a-In-Ga-O (cation ratio In:Ga = 1:1), Ga atom (bonded to 4 O at 1.81 to 1.86 Å) (the lower in coupling of 2 such), non-defective cell, melt-quench realization 2 | HSE06 on r²SCAN geometries (remark: such values missed their lab check; a learned potential made the glass) | ⁷¹Ga quadrupolar coupling constant C_Q -13.8 MHz
Ir(EtCp)(chd) adsorbed on Ir(111), chd: 1,3-cyclohexadiene | detailed balance with unit sticking on r²SCAN+rVV10//rev-vdW-DF2 (remark: the same calculation in rev-vdW-DF2 missed its lab check on binding energies) | log10 of the desorption rate constant in s⁻¹ at 200 °C 0.5 | log10 of the desorption rate constant in s⁻¹ at 300 °C 3.6 | log10 of the desorption rate constant in s⁻¹ at 400 °C 5.8
NbAl3 (space group I4/mmm), cleavage on the (100) plane, D022 structure, cut between atomic planes 1.92 Å apart, with Nb and Al outermost on both sides | r²SCAN (remark: not checked against measurements) | relaxed W_sep (1×1 cell, total for the two surfaces) 4.35 J m-2 | unrelaxed cleavage energy (total for both faces) 4.44 J m-2 | theoretical cohesive strength for rigid-block separation 31.6 GPa | crack opening at the maximum of the traction–separation curve 0.64 Å | unrelaxed cleavage energy per broken bond 0.57 eV
coherent rutile TiO2/HfO2 multilayer with periodic (100) stacking, alternating 1 and 3 cation layers, zero stress, space group P2, axes of the ideal rutile cell | PBEsol on r²SCAN+rVV10 geometries (remark: this method missed its lab check) | ion-clamped dielectric constant in the a direction 5.00 | electronic dielectric constant ε∞ along b 5.04 | optical-frequency dielectric constant for E ∥ c 5.44
single gas-phase pair of neutral Zr and Cs atoms, ΔE = E_pair − ΣE_atom, lowest electronic state identified | scalar-relativistic PBE0 (remark: not checked against measurements) | pair interaction energy at an interatomic distance of 2.4 Å 0.823 eV | pair interaction energy at an interatomic distance of 2.6 Å 0.068 eV | pair interaction energy at an interatomic distance of 2.8 Å -0.322 eV | pair interaction energy at an interatomic distance of 3 Å -0.563 eV
2H-molybdenum diselenide, B interstitial | HSE (remark: a lower state may be missing; this method missed its lab check on levels) | E_ZPL (electron capture, initial charge 0) 0.72 eV | reorganization energy for electron capture by the q = 0 defect 0.32 eV | average phonon energy ⟨ħω⟩ for electron trapping at a defect of charge 0 41 meV | lower bound on the Huang–Rhys factor S for electron capture in charge state 0 7.7 | classical ΔEb for nonradiative electron capture at charge 0 0.13 eV | luminescence peak if a centre of charge 0 captures an electron radiatively 0.40 eV
*PFO → *PO + *F over Mo(110) | r²SCAN+rVV10//rev-vdW-DF2 (remark: the same calculation in rev-vdW-DF2 missed its lab check) | activation energy from the adsorbed reactant 0.73 eV
α-cristobalite SiO2(101) with single silanols (one OH per surface Si) at 4.9 per nm², reaction O-Hf(C5H5)(NMe2)2* + O3 → O-Hf(C5H5)(NMe2)(NMeCH2-OOOH)* (oxidant's insertion; following O-H* + HfCp(NMe2)3 → O-Hf(C5H5)(NMe2)2* + HNMe2; the grafted Hf is bonded to one O of the surface), 1.63 nm² supercell | r²SCAN+rVV10 (remark: not checked against measurements) | overall reaction energy, from the separated reactants to the product -2.72 eV
Si at the coincidence interface of Rh(111) with two sheets of graphene, one solute atom per 0.81 nm², matched at 13:16 surface cells, rotated by 13.9°, graphene strained by -1.6% and -1.6% | RPBE+D4 (remark: the same calculation in r2SCAN missed its lab check; an idealized interface, with no sites tried inside the graphene) | change in Griffith work of interfacial separation per solute atom (Rice-Wang, negative if embrittling), solute on the rhodium fracture surface -0.13 eV
gas-phase reaction ZrCp(NMe2)3 + NH3 → ZrCp(NH2)(NMe2)2 + HNMe2 | PBE0-D3(BJ) (remark: not checked against measurements) | 298 K reaction enthalpy 3.7 kJ/mol | reaction entropy change at 298 K, 1 bar 26 J/(mol K)
gaseous SiI(NMe2)3 | PBE0-D3(BJ) | total dipole moment 3.02 D | HOMO energy level -6.42 eV | calculated frontier orbital energy gap 6.10 eV | zero-point energy (ZPE) 657.3 kJ/mol | S⦵(298 K) 542 J/(mol K) | harmonic frequency of the strongest IR band 1030 1/cm
CH3NH(a) → CH2NH(a) + H(a) on CoSi(100)-Co/Si | harmonic transition-state theory on RPBE//rev-vdW-DF2 | base-10 logarithm of the forward reaction rate constant in s⁻¹ at 200 °C 3.0 | base-10 logarithm of the forward reaction rate constant in s⁻¹ at 300 °C 4.6 | base-10 logarithm of the forward reaction rate constant in s⁻¹ at 400 °C 5.8 | log10 of the reverse reaction rate per site in s⁻¹ at unit coverages and 300 °C 8.3
MnP-type nickel monosilicide, B interstitial, in the energetically most favorable arrangement on its migration route | r²SCAN (remark: a rival form or path lies close; not checked against measurements) | algebraically smallest eigenvalue of Pij, the elastic dipole tensor (positive if the crystal expands) 3.7 eV | P2, elastic dipole tensor eigenvalue with P1 ≤ P2 ≤ P3 (positive for expansion) 7.3 eV | largest principal value of the elastic dipole tensor (positive for lattice expansion) 9.0 eV
loss of Cl⁻ from SnCl3(OAc) on gas-phase electron attachment to leave neutral SnCl2(OAc) | ωB97M-V//ωB97X-D3(BJ) (remark: not checked against measurements) | thermochemical reaction threshold ΔE(0 K) -0.06 eV
Cl-terminated Si(111) (one Cl per top Si atom) with 5.2 Cl per nm² additionally adsorbed, 1.15 nm² supercell | r²SCAN+rVV10 (remark: a rebuilt layer, which a real surface needn't reach) | q_Si from Bader analysis before modification, averaged over surface Si that will bond to 1 added Cl 0.06 e | avg. Bader partial charge, surface Si carrying 1 added Cl, after modification 0.51 e | mean d(Si–Si) of intact back bonds, pre-modification, surface Si receiving 1 added Cl 2.351 Å | average length of the unbroken Si–Si back bonds after surface modification, for surface Si atoms with 1 added Cl attached 2.354 Å
wurtzite GaN alloyed with B at 4.17% of the cation sites, (0001) thin film, in-plane biaxial strain 0%, one Ga46B2N48 quasirandom supercell, homogeneous ferroelectric switching along the path through the planar h-BN-like configuration | LDA (remark: not checked against measurements) | ferroelectric switching barrier 546.0 meV per formula unit | energy difference between the reversed and initial states at fixed dopant positions 0.0 meV per formula unit
Ti(NH3)Cl3(a) → Ti(NH3)Cl2(a) + Cl(a) on TiN(100)-N/Ti | harmonic transition-state theory on rev-vdW-DF2 (remark: this method missed its lab check on barriers; a lower minimum than the products' lies just after the saddle) | log10 of the reverse reaction rate per site in s⁻¹ at unit coverages and 300 °C 10.8
gaseous Rh(CNMe), name: (methyl isocyanide)rhodium | ωB97M-V without VV10//ωB97X-D3(BJ) | permanent electric dipole moment 1.85 D
amorphous Al2O3 with 7.2 OH/nm², reaction O-H* + HfCpCl3 → O-Hf(C5H5)Cl2* + HCl (HfCpCl3 = trichloro(cyclopentadienyl)hafnium), surface cell area 1.11 nm² | HSE06-D3(BJ)//r²SCAN+rVV10 (remark: r2SCAN+rVV10 missed its lab check on barriers; a higher saddle may lie on the way; a lower path may exist; one patch of a glass that a learned potential made; other bonds change too; the slab has a lower form) | ETS − E(separated reactants) -1.03 eV
ionizing collision of an electron with a free InOI molecule producing InO + I⁺ + 2e | r²SCAN-D4//ωB97X-D3(BJ) (remark: not checked against measurements) | thermochemical reaction threshold ΔE(0 K) 12.70 eV
silicon carbide (SiC) (space group #216), B substituting for C at an intrinsic stacking fault (ISF) on (111), in the q = -1 charge state | r²SCAN (remark: not checked against measurements) | dopant segregation energy at the site closest to the fault plane, taken from the side of the polar fault with the lower dopant energy, negative values meaning segregation is favored 0.068 eV | minimum segregation energy over sites near the planar fault, for the side of the polar fault on which the defect has the lower energy, negative if bound to the fault -0.034 eV
(100) HfF4, reaction Hf* + 4 F* + Al(CH3)3(g) → Hf vacancy + HfF3(CH3)(g) + AlF(CH3)2(g) at a top Hf atom (originally bonded to 6 F), 1.52 nm² supercell | r²SCAN+rVV10 (remark: this method missed its lab check on which materials etch) | overall reaction energy per atom removed 3.75 eV
dimerized Si0.5Ge0.5(100) (2×1) with one Cl adsorbed on every dimer atom, recoil ejection of GeCl from the surface, kick along the outward normal to the group GeCl as a whole, which has 1 Ge-Ge and 2 Ge-Si bonds to the surface and whose Ge lies 2.07 Å below the highest atom, 1.22 nm² cell at 0 K, one trajectory after a recoil of 7.664 eV | r²SCAN molecular dynamics | net spin moment inside the atomic spheres of the GeCl at 15.04 fs 0.00 Bohr magnetons | net spin moment inside the atomic spheres of the GeCl at 30.61 fs 0.00 Bohr magnetons | net spin moment inside the atomic spheres of the GeCl at 48.22 fs 0.23 Bohr magnetons | net spin moment inside the atomic spheres of the GeCl at 72.8 fs 0.13 Bohr magnetons | net spin moment inside the atomic spheres of the GeCl at 96.65 fs 0.04 Bohr magnetons | net spin moment inside the atomic spheres of the GeCl at 124.47 fs 0.00 Bohr magnetons
bare, unpassivated (-111) surface of the monoclinic polymorph of HfO2, N atom (bonded to 2 C and Hf, and to Hf of the surface; one of 2 alike) of intact adsorbed Hf(NMe2)4, 0.76 nm⁻² coverage | r²SCAN ΔSCF on r²SCAN+rVV10 geometries (remark: its lab check passed, but had no case like this) | N 1s XPS peak position on a binding-energy scale zeroed at the adsorbate-free surface's vacuum level and calibrated with one measured line 402.83 eV
clean C54 TiSi2(001) surface, surface Ti atom (bonded to 7 Si, and to Cl and 2 Si of the adsorbate; 0.1 Å above the adsorbate-free surface's top heavy atom) beside reacted Si2Cl6 (split into Cl2Si2 (on Si and Ti), 3 × Cl (on Ti) and Cl (on Si and Ti)), 0.64 nm⁻² coverage | PBEsol ΔSCF on r²SCAN+rVV10 geometries (remark: its lab check passed, but had no case like this; the thin slab distorts; the surface is metastable, as it has a lower form; other products may be lower) | titanium 2p3/2 core-electron binding energy shift (ΔCEBE) from the same level in the substrate 0.61 eV
non-crystalline InGaZnO4, Zn atom (bonded to 5 O; 2.72 Å from the defect) at interstitial H (charge +1; as a hydroxyl; nearest metals Zn at 2.2 Å, Ga at 2.3 Å, In at 2.4 Å, In at 2.6 Å and Zn at 2.7 Å) | r²SCAN (remark: not checked against measurements; a learned potential made the glass; without the cell's charged background, about 0.2 eV higher per unit of positive charge; with the core hole its sign may differ) | Zn 1s binding energy shift in the initial-state approximation, relative to the Zn mean in the pristine film 0.12 eV | initial-state Zn 1s core-level binding energy shift relative to the same atom in the defect-free structure 0.09 eV
thermal NiSi2 ALD (first pulse: Cp2Ni, second pulse: Si2H6, substrate: Si-terminated NiSi2(111)), doses: 10 Pa for 2 s then 100 Pa for 10 s, with 5 s purges | a mean-field microkinetic model on RPBE//rev-vdW-DF2 (worse than guessing on published processes) (remark: this model missed its lab check; growth from the precursor alone may be false; the model has no sink for the precursor's carbon, so any that stays limits growth; no growth of NiSi2; that may be false, as this functional puts deposition too far uphill) | net Ni growth per cycle at 100 °C 0.00 atoms/nm² | net Si growth per cycle at 100 °C 0.00 atoms/nm² | net Ni growth per cycle at 200 °C 0.00 atoms/nm² | net Si growth per cycle at 200 °C 0.00 atoms/nm² | net Ni growth per cycle at 300 °C 0.00 atoms/nm² | net Si growth per cycle at 300 °C 0.00 atoms/nm²
wurtzite GaN (space group P63mc), Ge on N's site, charge -1, atom: N with 4 Ga at 1.91 to 1.97 Å, 3.3 Å from the defect | HSE06 ΔSCF on r²SCAN geometries (remark: such values missed their lab check) | change in nitrogen 1s binding energy from its perfect-crystal value -0.59 eV
perovskite-type SrTiO3 in which barium replaces 4 of the strontium atoms in 8 formula units, one quasi-random cell, (110) film at +2% biaxial strain, space group Cc, pseudocubic axes a ≤ b | r²SCAN+rVV10 (remark: not checked against measurements; for one orientation of the dopants) | a 3.970 Å | unit-cell edge length b 3.970 Å | cell parameter along the c axis 4.029 Å | volume per f.u. 63.48 Å^3 | avg. ∠M–X–M (X = anion linking MX₆ octahedra) 171.6 degrees | maximum angular distortion of the unit cell from 90° 1.7 degrees
amorphous Si2N2O, reaction Si-O + HF → Si-F + H-O of one molecule with one Si-O bond, at one 1.68 Å bond picked for a low product, with the attacked Si bonded to 3 O and 1 N, and the leaving O to 2 Si at an angle of 89° to the bond | PBE0-D3(BJ) on r²SCAN+rVV10 geometries (remark: a learned potential made the glass) | calculated zone-centre energy gap of the cell prior to the molecule's arrival 4.96 eV
AlH3(N(CH3)3)(ads) → AlH2(N(CH3)3)(ads) + H(ads) on RhAl(110) (Al/Rh-terminated) | optB88-vdW//rev-vdW-DF2 (remark: this method puts whole depositions too far uphill) | surface reaction energy ΔE, each adsorbate in its own cell 0.00 eV
fluorinated β-Ga2O3(010), with 11.6 F per nm², ligand transfer F* + Ga(CH3)3 → CH3* + GaF(CH3)2, which hands CH3 to a top Ga atom (originally bonded to 3 F and 2 O), 1.37 nm² cell | r²SCAN+rVV10 (remark: not checked against measurements; a ligand has nearly transferred in the adsorbed state; the surface is metastable, as it has a lower form) | adsorption energy of the unreacted molecule (negative = exothermic) -1.36 eV